DFT results

lithium rubidium molybdate (space group P63)
functional: an optimally tuned hybrid (PBE-based, with a spin-orbit correction)
excess of the minimum direct energy gap over E_g as predicted by the optimally tuned hybrid: 0.03 eV

HOsP3Si3 (space group Cmc21)
functional: an optimally tuned hybrid (PBE-based, with a spin-orbit correction)
excess of the minimum direct energy gap over E_g as predicted by the optimally tuned hybrid: 0.25 eV